DFT results

When a HoTl (100) (Pm-3m)/LiF (100) (Fm-3m) stack is calculated with r2SCAN+rVV10 (remark: this method failed a lab check: work of separation), the W_sep is 0.343 J m⁻².
When a NaMgF3 (010) (Pnma)/SrZnF4 (001) (I41/a) stack is calculated with r2SCAN+rVV10, the W_sep is 1.30 J m⁻², the shortest nearest-neighbor distance across the interface is 1.98 angstrom and the interface dipole (ID) is -0.597 eV.
When a LaCu2 (10-11) (P6/mmm)/AlGaN2 (010) (Pmc21) [wurtzite (10-10)] stack is calculated with r2SCAN+rVV10 (remark: this method failed a lab check: work of separation), the W_sep is 2.63 J m⁻².
We ran r2SCAN+rVV10 on Fm-3m Li2Te(110) on Fm-3m Mg2Ge(110), fit 3 and found that its W_sep is 1.26 J m⁻², its shortest nearest-neighbor distance across the interface is 2.66 angstrom and its interface dipole (ID) is -0.561 eV.
When a SrSe (100) (Fm-3m)/RbN3 (112) (I4/mcm) stack, fit 2 is calculated with r2SCAN+rVV10, the W_sep is 0.438 J m⁻², the shortest nearest-neighbor distance across the interface is 2.59 angstrom and the interface dipole (ID) is 1.30 eV.
When a Sc2C (0001) (P-3m1)/BaNb7O9 (001) (P4/mmm) stack is calculated with r2SCAN+rVV10, the W_sep is 2.34 J m⁻², the shortest nearest-neighbor distance across the interface is 2.15 angstrom and the work function of Sc2C minus that of BaNb7O9 is 1.14 eV.
When a Fe (110) (Im-3m)/La2SiO5 (100) (P21/c) stack is calculated with r2SCAN+rVV10 (remark: this method failed a lab check: work of separation), the W_sep is 1.28 J m⁻².
We ran r2SCAN+rVV10 on Pnnm NiSb2(010) on R-3c InF3(01-12) (remark: this method failed a lab check: work of separation) and found that its W_sep is 0.796 J m⁻².